DFT results

SnAuTe (Pca21) was studied in r2SCAN+rVV10, where its wavelength (dip in reflectance) equals 490 nm and its reflectance (dip in reflectance) equals 53 %.
Within DFT-r2SCAN, A15 V3Ge (Pm-3n) is found to have a wavelength (dip in reflectance) of 410 nm and a reflectance (dip in reflectance) of 57 %.
Within DFT-r2SCAN, Cu3CaSi2 (C2/m) is found to have a wavelength (dip in reflectance) of 400 nm and a reflectance (dip in reflectance) of 39 %.
Ga4InAg3Ca2 (P-4m2) was studied in DFT-r2SCAN, where its wavelength (dip in reflectance) equals 440 nm and its reflectance (dip in reflectance) equals 48 %.